First-principles data

Si at the Σ3 (111)[1-10] STGB in bcc W (areal solute density 1.44 atoms/nm²) was studied in RPBE (remark: the same calculation in r2SCAN missed its lab check), where its segregation energy at the most favorable segregation site, referenced to the lowest-energy bulk W site (negative means segregation is favorable) equals -1.44 eV.
Si diffusion along the W(110)/N-terminated TiN(111) coincidence interface (14:13 lattice match, 0.8° rotation, strains of 0.8% and -2.2% in TiN) was studied in DFT-r2SCAN (remark: this method missed its lab check; an idealized interface), where its ΔE_seg (reference: most stable solute site in bulk W, negative = segregation favored) equals -0.44 eV.